Computed values

Formula  Symmetry  Theory  ion-clamped dielectric constant  Lattice contribution to the permittivity ε_latt  Refractive index  Δn  sub-bandgap reflectance  α_e [Å³ per formula unit]
InGeAsS  P3m1, trigonal  r2SCAN and r2SCAN+rVV10  9.13  1.70  3.02  0.338  0.253  17.6